DFT results

Ti3Se4 (P63/m), Ti 2p photoelectron line, reference: titanium, in space group 194 by DFT (r2SCAN) → binding energy from the Fermi level 454.24 eV, binding energy shift 0.44 eV, initial state part of the shift 0.65 eV, screening part of the shift -0.21 eV
C15 ZrW2, Zr 3d5/2 photoelectron line by hybrid DFT (HSE06) → binding energy from the Fermi level 177.83 eV